Within r²SCAN on HSE06 geometries, a manganese-for-gallium substitution complexed with an oxygen-for-nitrogen substitution in GaN (q = +1, S = 2, approx. Cs point group) is found to have a spin population summed over all Ga atoms of 0.10 electrons, a spin population summed over all Mn atoms of 3.77 electrons, a spin population summed over all N atoms of 0.04 electrons and a spin population summed over all O atoms of 0.08 electrons.